First-principles data

formula	symmetry	functional	remark	enthalpy of mixing ΔH_mix from the P42/mnm end members Li₂O and Na₂O [meV/atom]
NaLiO	Cmmm	DFT (LDA)	doubtful: it includes the strain energy of another functional's geometry	26.68